First-principles data

Within a study of an altermagnet's splitting in HSE06 (with r²SCAN's k-mesh correction), ScCrO₂F₂ in I4₁md (remark: from a coarse k-mesh) is found to have a mean altermagnetic spin-splitting energy calculated with the HSE06 hybrid functional of 0.080 eV.

L10 MnGa was studied in DFT-r2SCAN, where its highest magnetic moment on any atom equals 3.44 μB, its magnetic polarization J equals 0.00 T, its abs(P(E_F)) equals 0.0 % and its E(lowest non-FM order) − E(FM) equals -73 meV per magnetic atom. In experiments on MnGa (L1_0, P4/mmm), the saturation magnetisation is 0.78 T.

CaBe₂F₆ in P2 was studied in DFT-HSE06, where its calculated smallest direct band-gap energy E_g,dir equals 10.18 eV, its ρ_calc equals 2.77 g/cm3 and its signed distance to the hull of all other phases (positive above) equals 74 meV/atom.

SrSi2 in P4332 was studied in r²SCAN+rVV10, where its incompressibility equals 65 GPa. Experiment gives it a bulk modulus of 50.3 GPa (SrSi2 type).